Calculated properties

α-Al2O3 (space group R-3c), C on O's site next to N on O's site, charge +1, spin 1, about C1 symmetry, nucleus: O with 4 Al at 1.84 to 2.00 Å, 2.74 Å from the atom with the most spin by PBEsol on HSE06 geometries (remark: the ground state is unsure) → isotropic part of the ¹⁷O hyperfine tensor -8.46 MHz, anisotropic part b of the ¹⁷O hyperfine interaction (A∥ = a<sub>iso</sub> + 2b) -3.29 MHz, e²qQ/h for ¹⁷O 2.17 MHz, N↑ − N↓ in the atom's Voronoi cell 0.040 electrons
TiO<sub>2</sub>/HfO<sub>2</sub> superlattice (rutile phase, (100) stacking), 1/3 cation-plane sequence, zero-stress P2 structure, undistorted rutile reference frame by r2SCAN+rVV10 (remark: this method missed its lab check; undoped rutile TiO2 comes out much too soft) → soft TO mode frequency for E ∥ a 205 1/cm, polar soft-mode frequency ω<sub>SM</sub> along b 205 1/cm, soft TO mode frequency for E ∥ c 317 1/cm, soft-mode dielectric strength normalised to the sum over all polar phonons (E ∥ a) 0.11, soft-mode fraction of the ionic dielectric constant along b 0.54, fractional soft-mode contribution to ε<sub>ion</sub> along c 0.85